According to RPBE on rescaled rev-vdW-DF2 geometries, Ti substituting for one Mo atom in the first layer of the Mo(110) surface (remark: the same calculation in rev-vdW-DF2 missed its lab check on pure metals) has a formation energy of substitutional Ti on the Mo site (referenced to the elemental solids) of -0.91 eV and a segregation energy E_seg with respect to the same type of site at a depth of 4.4 Å (negative if this site is favoured) of -0.06 eV.